DFT results

With PBEsol, we obtain for tetragonal Ba$_{2}$ZrTiO$_{6}$ [#99] an energy relative to the Fm-3m structure of 1.18 meV/atom.
With MACE-MPA-0 (machine-learned potential), we obtain for hexagonal ZnPb$_{3}$ [#194] an energy relative to the Fm-3m structure of -13.44 meV/atom.
Calculations on monoclinic Cu$_{2}$Te (copper(I) telluride) [#15] with PBE yield an energy relative to the Fm-3m structure of 9.47 meV/atom.
With LDA, we obtain for hexagonal ZrS$_{2}$ (zirconium disulfide) [#194] an energy relative to the Fm-3m structure of -45.69 meV/atom.
With PBEsol, we obtain for orthorhombic Ni$_{3}$Pd [#59] (remark: doubtful: it includes the strain energy of another functional's geometry) an energy relative to the Fm-3m structure of -76.60 meV/atom.
With r2SCAN, we obtain for monoclinic potassium hexachlorostannate an energy relative to the Fm-3m structure of -7.90 meV/atom.